{"compound": "Ga0.9375In0.0625P/AlP heterostructure (substrate: GaP(001))", "method": "HSE06+SOC", "conduction band step from the first layer to the second layer [eV]": -0.585, "valence band step from the second layer to the first layer [eV]": 0.628, "calculated energy gap of the first layer [eV]": 2.161, "calculated energy gap of the second layer [eV]": 2.204}
{"compound": "R-3m RbPrSe2(10-14) on P-4m2 Ga2AsP(112) [zincblende (110)]", "method": "r2SCAN+rVV10 with HSE06 band edges", "remark": "4f levels left out", "valence band step from the substrate to the film [eV]": -0.66, "conduction band step from the substrate to the film [eV]": 0.09}